DFT results

| Formula | Case | Method | Remark | Transition level above valence band of 4H-SiC (+2/0) [eV] |
|---|---|---|---|---|
| C_Si defect near the polar-face SiO$_2$/4H-SiC interface | 0.8 Å into the 4H-SiC from its (0001) silicon-face interface with SiO$_2$ (interface 1) | HISS | one site in one model; includes a wider rearrangement of the stack; the same calculation in HSE06 missed its lab check | 0.85 |